{"compound": "HfZrO4", "space_group": "Pc", "system": "Si on Hf's site next to a vacancy of O, an ordered alloy, in its lowest form at each charge", "method": "DD-r²SCAN", "remark": "not checked against measurements", "P_min (q = 0), lowest principal value of the elastic dipole tensor Pij (P > 0 for expansion) [eV]": 3.3, "intermediate principal elastic dipole component, charge 0 (sign convention: positive = expansive) [eV]": 6.9, "P1 in the 0 charge state (elastic dipole principal values ordered P1 ≥ P2 ≥ P3, positive for dilatation of the crystal) [eV]": 10.6}
{"compound": "4H-silicon carbide", "system": "nearest-neighbor O_C–V_C pair, in the most stable geometry along its diffusion pathway", "method": "DFT-PBEsol", "remark": "a rival form or path lies close; not checked against measurements", "algebraically smallest eigenvalue of Pij, the elastic dipole tensor, in the +2 charge state with EF at the valence-band edge (positive if the crystal expands) [eV]": -25.3, "P2 (principal elastic dipole components ordered P1 ≤ P2 ≤ P3, positive = expansive), q = +2, EF = E_VBM [eV]": -2.3, "P1 in the +2 charge state for EF = Ev (elastic dipole principal values ordered P1 ≥ P2 ≥ P3, positive for dilatation of the crystal) [eV]": 20.3}
{"compound": "hexagonal lanthanum oxide", "space_group": "#164", "system": "vanadium incorporated on the La sublattice, ground-state structure at each charge state q", "method": "DD-r²SCAN", "remark": "the supercell may bias an open shell's anisotropy; not checked against measurements", "P_min (q = 0), lowest principal value of the elastic dipole tensor Pij (P > 0 for expansion) [eV]": -8.7, "intermediate principal elastic dipole component, charge 0 (sign convention: positive = expansive) [eV]": -8.7, "P1 in the 0 charge state (elastic dipole principal values ordered P1 ≥ P2 ≥ P3, positive for dilatation of the crystal) [eV]": 0.0}
{"compound": "wurtzite GaN", "space_group": "P63mc", "system": "Ge on Ga's site next to O on N's site, in its lowest form at each charge", "method": "DD-r²SCAN", "remark": "not checked against measurements", "P_min (q = 0), lowest principal value of the elastic dipole tensor Pij (P > 0 for expansion) [eV]": 1.2, "intermediate principal elastic dipole component, charge 0 (sign convention: positive = expansive) [eV]": 2.3, "P1 in the 0 charge state (elastic dipole principal values ordered P1 ≥ P2 ≥ P3, positive for dilatation of the crystal) [eV]": 13.6}
{"compound": "hafnium silicate", "space_group": "#141", "system": "nearest-neighbor V_O–V_Si pair, ground-state structure at each charge state q", "method": "hybrid DFT (HSE06)", "remark": "the supercell may bias an open shell's anisotropy; not checked against measurements", "algebraically smallest eigenvalue of Pij, the elastic dipole tensor, in the -3 charge state with EF at the valence-band edge (positive if the crystal expands) [eV]": 9.9, "P2 (principal elastic dipole components ordered P1 ≤ P2 ≤ P3, positive = expansive), q = -3, EF = E_VBM [eV]": 10.7, "P1 in the -3 charge state for EF = Ev (elastic dipole principal values ordered P1 ≥ P2 ≥ P3, positive for dilatation of the crystal) [eV]": 20.1}
{"compound": "alpha-quartz SiO2", "space_group": "P3221", "system": "C on O's site, in its lowest form at each charge", "method": "DD-r²SCAN", "remark": "the supercell may bias an open shell's anisotropy; not checked against measurements", "algebraically smallest eigenvalue of Pij, the elastic dipole tensor, in the -1 charge state with EF at the valence-band edge (positive if the crystal expands) [eV]": -1.0, "P2 (principal elastic dipole components ordered P1 ≤ P2 ≤ P3, positive = expansive), q = -1, EF = E_VBM [eV]": 1.4, "P1 in the -1 charge state for EF = Ev (elastic dipole principal values ordered P1 ≥ P2 ≥ P3, positive for dilatation of the crystal) [eV]": 6.3}
{"compound": "zircon-type ZrSiO₄", "system": "nearest-neighbor V_O–V_Si pair, ground-state structure at each charge state q", "method": "DFT (r2SCAN)", "remark": "the supercell may bias an open shell's anisotropy; not checked against measurements", "algebraically smallest eigenvalue of Pij, the elastic dipole tensor, in the -3 charge state with EF at the valence-band edge (positive if the crystal expands) [eV]": 9.7, "P2 (principal elastic dipole components ordered P1 ≤ P2 ≤ P3, positive = expansive), q = -3, EF = E_VBM [eV]": 10.3, "P1 in the -3 charge state for EF = Ev (elastic dipole principal values ordered P1 ≥ P2 ≥ P3, positive for dilatation of the crystal) [eV]": 19.9}
{"compound": "cubic boron arsenide", "system": "Hᵢ center, ground-state structure at each charge state q", "method": "DD-r²SCAN", "remark": "not checked against measurements", "algebraically smallest eigenvalue of Pij, the elastic dipole tensor, in the -1 charge state with EF at the valence-band edge (positive if the crystal expands) [eV]": 3.6, "P2 (principal elastic dipole components ordered P1 ≤ P2 ≤ P3, positive = expansive), q = -1, EF = E_VBM [eV]": 3.6, "P1 in the -1 charge state for EF = Ev (elastic dipole principal values ordered P1 ≥ P2 ≥ P3, positive for dilatation of the crystal) [eV]": 10.8}
{"compound": "monoclinic hafnium oxide", "system": "Cuᵢ center, ground-state structure at each charge state q", "method": "DD-r²SCAN", "remark": "the supercell may bias an open shell's anisotropy; not checked against measurements", "algebraically smallest eigenvalue of Pij, the elastic dipole tensor, in the +2 charge state with EF at the valence-band edge (positive if the crystal expands) [eV]": 0.7, "P2 (principal elastic dipole components ordered P1 ≤ P2 ≤ P3, positive = expansive), q = +2, EF = E_VBM [eV]": 9.5, "P1 in the +2 charge state for EF = Ev (elastic dipole principal values ordered P1 ≥ P2 ≥ P3, positive for dilatation of the crystal) [eV]": 14.0}
{"compound": "C", "space_group": "Fd-3m", "system": "B on C's site next to Si on C's site, in its lowest form at each charge", "method": "hybrid DFT (HSE06)", "P_min (q = 0), lowest principal value of the elastic dipole tensor Pij (P > 0 for expansion) [eV]": 22.7, "intermediate principal elastic dipole component, charge 0 (sign convention: positive = expansive) [eV]": 33.8, "P1 in the 0 charge state (elastic dipole principal values ordered P1 ≥ P2 ≥ P3, positive for dilatation of the crystal) [eV]": 33.8}
{"compound": "theta-alumina", "space_group": "#12", "system": "nearest-neighbor F_O–V_O pair, ground-state structure at each charge state q", "method": "DFT (r2SCAN)", "remark": "the supercell may bias an open shell's anisotropy; not checked against measurements", "P_min (q = 0), lowest principal value of the elastic dipole tensor Pij (P > 0 for expansion) [eV]": -4.8, "intermediate principal elastic dipole component, charge 0 (sign convention: positive = expansive) [eV]": 3.1, "P1 in the 0 charge state (elastic dipole principal values ordered P1 ≥ P2 ≥ P3, positive for dilatation of the crystal) [eV]": 6.3}
{"compound": "zinc-blende AlAs", "space_group": "F-43m", "system": "vacancy of As next to interstitial H, in its lowest form at each charge", "method": "hybrid DFT (HSE06)", "remark": "not checked against measurements", "algebraically smallest eigenvalue of Pij, the elastic dipole tensor, in the +2 charge state with EF at the valence-band edge (positive if the crystal expands) [eV]": 2.9, "P2 (principal elastic dipole components ordered P1 ≤ P2 ≤ P3, positive = expansive), q = +2, EF = E_VBM [eV]": 4.4, "P1 in the +2 charge state for EF = Ev (elastic dipole principal values ordered P1 ≥ P2 ≥ P3, positive for dilatation of the crystal) [eV]": 4.4}
{"compound": "IGZO", "space_group": "#10", "system": "nearest-neighbor Oᵢ–Oᵢ pair, ordered cations, ground-state configuration in each charge state", "method": "DD-r²SCAN", "remark": "the pair may not be bound; not checked against measurements", "algebraically smallest eigenvalue of Pij, the elastic dipole tensor, in the +2 charge state with EF at the valence-band edge (positive if the crystal expands) [eV]": 20.4, "P2 (principal elastic dipole components ordered P1 ≤ P2 ≤ P3, positive = expansive), q = +2, EF = E_VBM [eV]": 28.6, "P1 in the +2 charge state for EF = Ev (elastic dipole principal values ordered P1 ≥ P2 ≥ P3, positive for dilatation of the crystal) [eV]": 35.7}
{"compound": "β-gallium oxide", "system": "Ti_Ga center, ground-state structure at each charge state q", "method": "DD-r²SCAN", "remark": "not checked against measurements", "algebraically smallest eigenvalue of Pij, the elastic dipole tensor, in the +1 charge state with EF at the valence-band edge (positive if the crystal expands) [eV]": 1.0, "P2 (principal elastic dipole components ordered P1 ≤ P2 ≤ P3, positive = expansive), q = +1, EF = E_VBM [eV]": 1.2, "P1 in the +1 charge state for EF = Ev (elastic dipole principal values ordered P1 ≥ P2 ≥ P3, positive for dilatation of the crystal) [eV]": 2.8}
{"compound": "wurtzite aluminum nitride", "system": "Snᵢ center, in the most stable geometry along its diffusion pathway", "method": "DFT (r2SCAN)", "remark": "depends on the cell's size; a rival form or path lies close; not checked against measurements", "P_min (q = 0), lowest principal value of the elastic dipole tensor Pij (P > 0 for expansion) [eV]": 31.8, "intermediate principal elastic dipole component, charge 0 (sign convention: positive = expansive) [eV]": 37.6, "P1 in the 0 charge state (elastic dipole principal values ordered P1 ≥ P2 ≥ P3, positive for dilatation of the crystal) [eV]": 42.5}
{"compound": "monoclinic zirconia", "system": "nearest-neighbor V_O–V_O pair, ground-state structure at each charge state q", "method": "DD-r²SCAN", "remark": "the supercell may bias an open shell's anisotropy; not checked against measurements", "algebraically smallest eigenvalue of Pij, the elastic dipole tensor, in the +1 charge state with EF at the valence-band edge (positive if the crystal expands) [eV]": -5.0, "P2 (principal elastic dipole components ordered P1 ≤ P2 ≤ P3, positive = expansive), q = +1, EF = E_VBM [eV]": -3.7, "P1 in the +1 charge state for EF = Ev (elastic dipole principal values ordered P1 ≥ P2 ≥ P3, positive for dilatation of the crystal) [eV]": -0.2}
{"compound": "copper", "space_group": "#225", "system": "nearest-neighbor Ge_Cu–V_Cu pair, in the most stable geometry along its diffusion pathway", "method": "DFT (r2SCAN)", "remark": "a rival form or path lies close; the same calculation in PBEsol missed its lab check", "algebraically smallest eigenvalue of Pij, the elastic dipole tensor (positive if the crystal expands) [eV]": -1.0, "middle principal value of the elastic dipole tensor Pij (positive = expands the crystal) [eV]": -0.9, "P1 (elastic dipole principal values ordered P1 ≥ P2 ≥ P3, positive for dilatation of the crystal) [eV]": -0.9}
{"compound": "diamond cubic silicon", "system": "Feᵢ center, ground-state structure at each charge state q", "method": "hybrid DFT (HSE06)", "algebraically smallest eigenvalue of Pij, the elastic dipole tensor, in the +1 charge state with EF at the valence-band edge (positive if the crystal expands) [eV]": 3.0, "P2 (principal elastic dipole components ordered P1 ≤ P2 ≤ P3, positive = expansive), q = +1, EF = E_VBM [eV]": 3.0, "P1 in the +1 charge state for EF = Ev (elastic dipole principal values ordered P1 ≥ P2 ≥ P3, positive for dilatation of the crystal) [eV]": 4.2}
{"compound": "rutile tin dioxide", "space_group": "#136", "system": "nearest-neighbor F_O–V_O pair, in the most stable geometry along its diffusion pathway", "method": "DFT-PBEsol", "remark": "the pair may not be bound; a rival form or path lies close; not checked against measurements", "algebraically smallest eigenvalue of Pij, the elastic dipole tensor, in the +3 charge state with EF at the valence-band edge (positive if the crystal expands) [eV]": -12.1, "P2 (principal elastic dipole components ordered P1 ≤ P2 ≤ P3, positive = expansive), q = +3, EF = E_VBM [eV]": 9.0, "P1 in the +3 charge state for EF = Ev (elastic dipole principal values ordered P1 ≥ P2 ≥ P3, positive for dilatation of the crystal) [eV]": 14.5}
{"compound": "zinc-blende Si₀.₅Ge₀.₅", "space_group": "#216", "system": "Wᵢ center, ordered alloy, ground-state structure in each charge state", "method": "DD-r²SCAN", "remark": "not checked against measurements", "algebraically smallest eigenvalue of Pij, the elastic dipole tensor, in the +1 charge state with EF at the valence-band edge (positive if the crystal expands) [eV]": 3.7, "P2 (principal elastic dipole components ordered P1 ≤ P2 ≤ P3, positive = expansive), q = +1, EF = E_VBM [eV]": 3.7, "P1 in the +1 charge state for EF = Ev (elastic dipole principal values ordered P1 ≥ P2 ≥ P3, positive for dilatation of the crystal) [eV]": 4.3}
{"compound": "bixbyite indium oxide", "space_group": "#206", "system": "Na_In center, ground-state structure at each charge state q", "method": "hybrid DFT (HSE06)", "remark": "not checked against measurements", "algebraically smallest eigenvalue of Pij, the elastic dipole tensor, in the -2 charge state with EF at the valence-band edge (positive if the crystal expands) [eV]": 6.0, "P2 (principal elastic dipole components ordered P1 ≤ P2 ≤ P3, positive = expansive), q = -2, EF = E_VBM [eV]": 6.0, "P1 in the -2 charge state for EF = Ev (elastic dipole principal values ordered P1 ≥ P2 ≥ P3, positive for dilatation of the crystal) [eV]": 6.9}
{"compound": "wurtzite beryllium oxide", "system": "Pᵢ center, in the most stable geometry along its diffusion pathway", "method": "DFT-PBEsol", "remark": "a rival form or path lies close; not checked against measurements", "algebraically smallest eigenvalue of Pij, the elastic dipole tensor, in the -1 charge state with EF at the valence-band edge (positive if the crystal expands) [eV]": 22.5, "P2 (principal elastic dipole components ordered P1 ≤ P2 ≤ P3, positive = expansive), q = -1, EF = E_VBM [eV]": 38.5, "P1 in the -1 charge state for EF = Ev (elastic dipole principal values ordered P1 ≥ P2 ≥ P3, positive for dilatation of the crystal) [eV]": 39.0}
{"compound": "wurtzite zinc oxide", "system": "nearest-neighbor V_Zn–Hᵢ pair, ground-state structure at each charge state q", "method": "HSEsol", "remark": "not checked against measurements", "algebraically smallest eigenvalue of Pij, the elastic dipole tensor, in the -1 charge state with EF at the valence-band edge (positive if the crystal expands) [eV]": -2.0, "P2 (principal elastic dipole components ordered P1 ≤ P2 ≤ P3, positive = expansive), q = -1, EF = E_VBM [eV]": -0.9, "P1 in the -1 charge state for EF = Ev (elastic dipole principal values ordered P1 ≥ P2 ≥ P3, positive for dilatation of the crystal) [eV]": -0.2}
{"compound": "B1 magnesium oxide", "system": "Oᵢ center, ground-state structure at each charge state q", "method": "DD-r²SCAN", "remark": "not checked against measurements", "P_min (q = 0), lowest principal value of the elastic dipole tensor Pij (P > 0 for expansion) [eV]": 11.2, "intermediate principal elastic dipole component, charge 0 (sign convention: positive = expansive) [eV]": 11.2, "P1 in the 0 charge state (elastic dipole principal values ordered P1 ≥ P2 ≥ P3, positive for dilatation of the crystal) [eV]": 22.6}